First-principles data

a-InGaZnO4 at a low density of 4.75 g/cm³, O atom (bonded to 2 In and 1 Ga; 3.25 Å from the defect) at an O vacancy (charge 0; the missing O was bonded to 1 In and 2 Zn; nearest metals In at 2.0 Å, Zn at 2.2 Å, Zn at 2.6 Å, Ga at 3.1 Å and Ga at 3.3 Å) by HSE06 on r2SCAN geometries (remark: such values missed their lab check; a learned potential made the glass; includes a lasting rearrangement of the glass; the sign means little, as η is near 1) -> electric quadrupole coupling constant C_Q of the O-17 nucleus 3.75 MHz